DFT results

| Crystal | Symmetry | System | Functional | Result |
|---|---|---|---|---|
| CoSb2Te5 | P3 | - | r²SCAN+rVV10 | magnetization M 0.0 μ_B/atom |
| Ag3GaSiO5 | P1 | - | r²SCAN | volumetric mass density 5.72 g/cm3; cohesive energy 4.49 eV per atom |
| YCu3Ge2 | Cmcm | - | r²SCAN | cell volume per atom 16 Å3/atom |
| La2CoBi4 | P-4m2 | - | r²SCAN | cell volume per atom 30 Å3/atom |
| CoTaS4 | Cm | - | r²SCAN+rVV10 | cell volume per atom 18 Å3/atom |
| Ca2MgP2 | Cmc21 | - | r²SCAN | ΔE_f -1.2 eV per atom |
| LiCoTe | F-43m | - | r²SCAN | ΔE_f -0.3 eV per atom |
| Mg3PN | R-3c | - | r²SCAN | calculated energy gap 2.1 eV |
| MgSc4ON4 | I4/m | - | r²SCAN | cell volume per atom 11 Å3/atom |
| K4HgP2 | R-3m | - | r²SCAN+rVV10 | ΔE_f -0.5 eV per atom |
| (H3O)Fe2O(AsF6)3F2 | C2/m | - | r²SCAN+U+rVV10 | cell volume per atom 13 Å3/atom |
| In2AlO4 | R-3m | - | r²SCAN | cell volume per atom 12 Å3/atom |
| Mn3RuN | Pm-3m | - | r²SCAN | largest site-resolved magnetic moment 3.05 μB; magnetization 0.00 T; modulus of the electron spin polarization P(E_F) 0.00 %; energy of the lowest non-ferromagnetic order relative to the ferromagnetic state -204 meV per magnetic atom |
| Fe7Co8Sn | Pm-3m | - | r²SCAN | ΔE_f -0.2 eV per atom |
| ZnInSbPo | R3m | - | r²SCAN+rVV10 | volumetric mass density 6.48 g/cm3; energy above the convex hull of competing phases 54 meV per atom; cohesive energy 2.57 eV per atom; D(E_F) 0.02 per eV per atom |
| TiTaO3 | Pmmn | - | r²SCAN+U | calculated direct band gap 0.79 eV |
| AgGa2As | Pmm2 | - | r²SCAN+rVV10 | volumetric mass density 6.69 g/cm3; energy above the convex hull of competing phases 142 meV per atom; cohesive energy 3.16 eV per atom; D(E_F) 0.22 per eV per atom |
| NaMn3AlO8 | P-1 | - | HSE | ΔE_f -2.0 eV per atom |
| Ga2RuO6 | Pna21 | - | r²SCAN | cell volume per atom 11 Å3/atom |
| Zr3Ta3Si2B | P-62m | (30-31) slab | r²SCAN | E_surf 2.5 J/m² |
| LiGaS2 (lithium thiogallate) | I-42d | - | r²SCANh | ΔE_f -1.2 eV per atom |
| KNbMoO6 | P4bm | - | GGA-PBEsol | calculated energy gap 0.5 eV |
| Fe6GeSi | P4/mmm | - | r²SCAN | r²SCAN-calculated μ_0M_s 1.79 T |
| Mo2SiO6 | P42/mnm | - | r²SCAN | ΔE_f -2.3 eV per atom |